First-principles data

Crystal; System; Functional; Remark; Result
gallium(III) phosphide; Ta atom occupying a Ga lattice site, neutral defect with 2 unpaired electrons, concentration 1 × 10²⁰ cm⁻³; HSE06 (partly with r2SCAN force constants) + T-matrix and Boltzmann transport; "the same calculation in r2SCAN missed its lab check; leaves out scattering by the defect's spin or reorientation; from a small supercell, whose images affect the defect strongly"; "phonon thermal conductivity k_ph at 300 K for a Casimir length of 20 nm 6.27 W/(m·K); phonon thermal conductivity k_ph at 300 K for a Casimir length of 100 nm 12.8 W/(m·K); phonon thermal conductivity k_ph at 300 K for a Casimir length of 1000 nm 22.3 W/(m·K)"
corundum-type gallium(III) oxide; Sn atom occupying a Ga lattice site, charge state +1, free-carrier scattering neglected, defect concentration 1 × 10²⁰ cm⁻³, directionally averaged; HSE06 (partly with r2SCAN force constants) + T-matrix and Boltzmann transport; the same calculation in r2SCAN missed its lab check on dopants that give free carriers; phonon thermal conductivity at 300 K with the defect's mass mismatch but unchanged force constants 14.2 W/(m·K)
magnesia; Zr atom occupying a Mg lattice site, 1×10²⁰ cm⁻³ of defects in the +2 charge state, neglecting phonon-carrier scattering; PBEsol (partly with r2SCAN force constants) + T-matrix and Boltzmann transport; "the same calculation in r2SCAN missed its lab check on dopants that give free carriers; the defect's scattering is probably a little low"; lattice thermal conductivity at 300 K with defect scattering from force-constant changes only 45.3 W/(m·K)
β-silicon carbide; Sb atom occupying a C lattice site, 1×10²⁰ cm⁻³ of defects in the +1 charge state, neglecting phonon-carrier scattering; r2SCAN + T-matrix and Boltzmann transport; "this method missed its lab check on dopants that give free carriers; may not be converged in the phonon mesh"; phonon thermal conductivity at 300 K with the defect's mass mismatch but unchanged force constants 193 W/(m·K)
aluminum arsenide; H atom occupying an As lattice site, q = +2, H relaxed off-site, no electron–phonon scattering, defect density 1e20 cm⁻³; r2SCAN + T-matrix and Boltzmann transport; "this method missed its lab check on dopants that give free carriers; the defect's scattering is probably a little low"; lattice thermal conductivity at 300 K with defect scattering from force-constant changes only 23.9 W/(m·K)
gallium(III) nitride; Mn atom occupying a Ga lattice site, neutral defect with 4 unpaired electrons, concentration 1 × 10²⁰ cm⁻³, directionally averaged; HSE06 (partly with r2SCAN force constants) + T-matrix and Boltzmann transport; "the same calculation in r2SCAN missed its lab check; leaves out scattering by the defect's spin or reorientation; from a small supercell, whose images affect the defect strongly"; "phonon thermal conductivity k_ph at 300 K for a Casimir length of 20 nm 17.5 W/(m·K); phonon thermal conductivity k_ph at 300 K for a Casimir length of 100 nm 37.6 W/(m·K); phonon thermal conductivity k_ph at 300 K for a Casimir length of 1000 nm 61.6 W/(m·K)"
germanium; substitutional Pd, neutral point defects, number density 1·10²⁰ cm⁻³; PBEsol (partly with r2SCAN force constants) + T-matrix and Boltzmann transport; "the same calculation in r2SCAN missed its lab check; the change in the bonds probably reaches beyond the atoms calculated; rough, as its electronic state depends on the k-points; the host's gap nearly or wholly closes in this functional; rough, as an atom is too loosely held to be harmonic; the force constants are rough"; "phonon thermal conductivity at 300 K with the defect's mass mismatch but unchanged force constants 46.7 W/(m·K); lattice thermal conductivity at 300 K with defect scattering from force-constant changes only 15.5 W/(m·K)"
zinc(II) oxide; Bi atom occupying a Zn lattice site, charge state +1, free-carrier scattering neglected, defect concentration 1 × 10²⁰ cm⁻³, directionally averaged; PBEsol (partly with r2SCAN force constants) + T-matrix and Boltzmann transport; "the same calculation in r2SCAN missed its lab check on dopants that give free carriers; the defect's scattering is probably a little low"; "phonon thermal conductivity k_ph at 300 K for a Casimir length of 20 nm 8.29 W/(m·K); phonon thermal conductivity k_ph at 300 K for a Casimir length of 100 nm 13.7 W/(m·K); phonon thermal conductivity k_ph at 300 K for a Casimir length of 1000 nm 18.4 W/(m·K)"